According to transition-state theory on r²SCAN+rVV10 (no better than guessing on published processes), the initial uptake of bis(cyclopentadienyl)nickel with no inhibitor on bare Ru(0001) versus amorphous SiO2 with 4.1 OH per nm² (precursor at 10 Pa) (remark: this method missed its lab check on sticking probabilities; first steps on ideal surfaces, not a film's selectivity; one patch of a glass that a learned potential made; the slab has a lower form; this approach missed its lab check on selectivity; uptake on Ru(0001) may be too high) has a log10 of the uptake rate on Ru(0001) over that on SiO2 (150 °C) of 6.2, a log10 of the uptake rate on Ru(0001) over that on SiO2 (250 °C) of 5.8 and a log10 of the uptake rate on Ru(0001) over that on SiO2 (350 °C) of 5.4.